| crystal | case | theory | remark | largest depth attained by Kr along the inward normal from the uppermost host atom (negative above it) [angstrom] |
|---|---|---|---|---|
| Si(100)-(2×1):Cl with one Cl per dimer Si atom | one impact of a neutral 50 eV Kr atom, incident along the surface normal, on a trajectory passing 1.91 Å from the Si atom 1.2 Å below the top and 0.14 Å from the Si atom 2.5 Å below the top, substrate at 0 K | r2SCAN molecular dynamics | the slab is thin for this impact; one trajectory, not a mean | 5.60 |